formula  space group  case  theory  calculated gap between the highest occupied and lowest unoccupied levels [eV]
rock-salt SnTe  Fm-3m  Se substituting for Sn, 1 in 16  PBEsol+U  0.000
In3Ga3B2As8  Pm, #6  -  SCAN+rVV10  0.000